First-principles data

According to r²SCAN, hexagonal AlPd₂Y (space group P6₃/mmc) has an electronic DOS in a window of about ±0.4 eV centered on the Fermi energy of 0.525 states/eV per atom.
At the HSE12+SOC level, a 2D sheet of monoclinic Pt₂SSe₂Te (space group P2₁) (layer count 2) shows a calculated energy gap of 2.06 eV.
At the PET-OMAD-S (machine-learned potential) level, Mg4Pt3 (space group R-3m) shows a lowest Γ-point phonon frequency excluding acoustic modes (imaginary reported as negative) of 64.12 1/cm.
At the HSE06+D3 level, monoclinic SbSe₂ (space group C2/m) shows a calculated energy gap of 1.26 eV.
According to HSE, HfTi2Ir2PdZnIn2 (space group Amm2) has an electronic DOS in a window of about ±0.4 eV centered on the Fermi energy of 0.378 states/eV per atom.
At the GGA-PBEsol level, neutral Bi on the La site (BiLa) in tetragonal BiPd₂La₂ (space group P4/mbm) (simulation box of 30 atoms) shows an electronic DOS in a window of about ±0.4 eV centered on the Fermi energy of 0.574 states/eV per atom.
According to DFT-LDA, cubic MoTaNb₂ (space group Fm3̄m) has an electronic DOS in a window of about ±0.4 eV centered on the Fermi energy of 1.086 states/eV per atom.
According to r2SCAN+SOC, orthorhombic CdMg₇Ge₄O₁₆ (space group Cmm2) (small pair separation) (remark: doubtful: it includes the strain energy of another functional's geometry) has a defect pairing energy (negative when pairing is favourable) of -0.095 eV.
At the HSE level, a neutral Ga vacancy defect (VGa) (site 1 of 3) in orthorhombic AlGa₃P₃Sb (space group Pmm2) (simulation box of 32 atoms) shows a calculated E_gap (HOMO-LUMO) of 0.000 eV.
According to r2SCAN+D3(BJ), rhombohedral SnTiHfS₆ (space group R3) has an enthalpy of formation of -1.29 eV atom⁻¹.
At the HSE level, trigonal SnTe₂ (101̄0) (space group P3̄m1) (11.1 Å slab) shows an electronic DOS in a window of about ±0.2 eV centered on the Fermi energy of 0.624 states/eV per atom.
At the vdW-DF-C09 level, N-site Al (AlN) in cubic CuBC₄N₄ (space group P4̄3m) (1 out of 16) shows a net spin magnetisation per cell of 2 μ_B and a largest local spin magnetic moment μ_spin of 1.549 μ_B.